{"formula": "H-terminated GaN(000-1)", "case": "neutral S atom on N's site, θ(H) = 3/4, in-plane cell area 1.05 nm²", "xc": "r2SCAN+rVV10", "remark": "this method missed its lab check; includes a rearrangement of the surface; its electronic state is in doubt; other bonds change too; the polar slab has an unscreened field", "segregation energy from the fifth atomic layer to a covered top-layer site (negative if favourable) [eV]": -1.66}